DFT results

N5V2W3 (Cm), neutral Va_V center (site 1 of 2), simulation box of 30 atoms by PBEsol+DMFT => maximum long-time d-shell magnetic moment in the paramagnetic phase 0.158 μB, largest instantaneous d-shell magnetic moment 1.709 μB
SnTa5 (010) (Cmmm), 13.7 Å thick layer by hybrid DFT (HSE06) => workfunction 5.0 eV
As5GaIn6Sb2 (Cm), neutral As_In center (site 5 of 6), simulation box of 42 atoms by DFT (r2SCAN) => calculated HOMO-LUMO gap 0.000 eV
ScHfZr2N (P2/m), W substituting for Zr, 1 in 12 by HISS => electronic DOS in a window of about ±0.4 eV centered on the Fermi energy 0.624 states/eV per atom
Bi3Se2Te2 (C2/m), Br_Se center, x_Br = 10% by MS-B86bl => electronic DOS in a window of about ±0.4 eV centered on the Fermi energy 0.387 states/eV per atom
SrCo2GeN (Cmcm) by DFT-PBEsol => bulk modulus K 133 GPa
Cl3MnNa (10-11) (R-3), 5.4 Å thick layer by DFT (r2SCAN) => net spin moment 1.0 Bohr magnetons per atom
Co5Fe6Ni, (10-10) surface slab, approximately 10 Å thick, {211} in cubic notation by HSE12s (remark: doubtful) => workfunction 3.9 eV
Sc4ZnZr (P4/mmm) by PET-MAD-S 1.6 (machine-learned potential) => ΔHf -0.1 eV/atom
CsYbI3 (Pnma), (001) surface, 16.6 Å film by HSEsol (remark: 4f levels left out) => IP 7.0 eV
BaRh2Zn2 (100) (I4/mmm), 11.2 Å thick layer by DFT-PBEsol => calculated band gap Eg 0.0 eV
Au2GaTe3 (010) (Cc), 19.7 Å thick layer by DFT (r2SCAN) => ⟨dNN⟩ 2.643 angstrom, slab thickness d between the centres of the outermost atoms 18.20 angstrom, minimum atomic pair distance r_min 2.571 angstrom